DFT results

## BiSc6Se5 (C2/m)
r2SCAN results
reflectance at a wavelength of 450 nm: 31 %
reflectance at a wavelength of 550 nm: 24 %
reflectance at a wavelength of 633 nm: 23 %
reflectance at a wavelength of 650 nm: 25 %

## NiPt2Sn4 (R-3m)
r2SCAN results
reflectance at a wavelength of 450 nm: 60 %
reflectance at a wavelength of 550 nm: 57 %
reflectance at a wavelength of 633 nm: 58 %
reflectance at a wavelength of 650 nm: 58 %

## Ti8Sn2C3N3 (P-3m1)
r2SCAN results
reflectance at a wavelength of 450 nm: 49 %
reflectance at a wavelength of 550 nm: 53 %
reflectance at a wavelength of 633 nm: 62 %
reflectance at a wavelength of 650 nm: 60 %

## Pd6CuSb (C2/m)
r2SCAN results
reflectance at a wavelength of 450 nm: 57 %
reflectance at a wavelength of 550 nm: 61 %
reflectance at a wavelength of 633 nm: 64 %
reflectance at a wavelength of 650 nm: 65 %

## Mo2N (Pmmn)
r2SCAN results
reflectance at a wavelength of 450 nm: 57 %
reflectance at a wavelength of 550 nm: 55 %
reflectance at a wavelength of 633 nm: 54 %
reflectance at a wavelength of 650 nm: 55 %

## Mg6AlSn (Amm2)
r2SCAN results
reflectance at a wavelength of 450 nm: 85 %
reflectance at a wavelength of 550 nm: 86 %
reflectance at a wavelength of 633 nm: 85 %
reflectance at a wavelength of 650 nm: 85 %

## La2Au17 (R-3m)
r2SCAN results
reflectance at a wavelength of 450 nm: 48 %
reflectance at a wavelength of 550 nm: 53 %
reflectance at a wavelength of 633 nm: 64 %
reflectance at a wavelength of 650 nm: 65 %

## EuPdCuP2 (I-4m2)
r2SCAN results
reflectance at a wavelength of 450 nm: 39 %
reflectance at a wavelength of 550 nm: 41 %
reflectance at a wavelength of 633 nm: 43 %
reflectance at a wavelength of 650 nm: 44 %

## FeRh2Zn (Fm-3m)
r2SCAN results
reflectance at a wavelength of 450 nm: 63 %
reflectance at a wavelength of 550 nm: 61 %
reflectance at a wavelength of 633 nm: 60 %
reflectance at a wavelength of 650 nm: 59 %

## HfZr2Cu4Si4 (Immm)
r2SCAN results
reflectance at a wavelength of 450 nm: 53 %
reflectance at a wavelength of 550 nm: 51 %
reflectance at a wavelength of 633 nm: 49 %
reflectance at a wavelength of 650 nm: 48 %

## Ba2PdGa3Sn4 (P-4m2)
r2SCAN results
reflectance at a wavelength of 450 nm: 56 %
reflectance at a wavelength of 550 nm: 53 %
reflectance at a wavelength of 633 nm: 55 %
reflectance at a wavelength of 650 nm: 56 %

## Pt2RhS6 (C2/m)
r²SCAN+rVV10 results
reflectance at a wavelength of 450 nm: 41 %
reflectance at a wavelength of 550 nm: 37 %
reflectance at a wavelength of 633 nm: 38 %
reflectance at a wavelength of 650 nm: 38 %